DFT results

InAlPAs (space group Pmm2), in the InGaPAs lattice
functional: MACE-MPA-0 (machine-learned potential)
incompressibility: 68 GPa